Calculated properties

Q: What does r2SCAN meta-GGA give for 21R-carborundum in R3m, rhombohedral (under 6 GPa pressure)?
A: The average electron effective mass is 0.48 m₀.
Measurements on SiC (alpha, wurtzite, P63mc) at ambient pressure find an electron mass of 0.6 m_e (300 K).

Task: estimate the DFT (PBEsol) result for GaSe2 in P1 (+0.8% uniaxial strain along [100]).
Answer: orientationally averaged effective hole mass (harmonic average) 1.973 m₀, strain energy per atom 0.269 meV atom⁻¹ and stress along the uniaxial loading direction (positive for tension) 0.584 GPa

Task: estimate the PBEsol+SOC result for Al2RhFe in P4/mmm, tetragonal (at the lattice parameters of FeCoAl2).
Answer: D(E) averaged from about 0.2 eV below to about 0.2 eV above E_F 0.643 states/eV per atom, highest spin moment of any atom 0.310 Bohr magnetons and largest absolute orbital contribution to an atom's magnetic moment 0.019 Bohr magnetons

Q: What does r2SCAN meta-GGA give for K2LiScBr6 in P4/mcc?
A: The median energy of optical transitions is 8.422 eV and the configurational energy (I4/m ordering taken as zero) is 32.41 meV atom⁻¹.